crystal	symmetry	case	functional	surface energy σ [J/m²]
Rh9Te16	P2/m	(100) surface	r2SCAN+rVV10	0.67
(103)-oriented GdV$_{2}$O$_{4}$ surface	I4$_{1}$/amd, No. 141	-	DFT-r2SCAN	1.54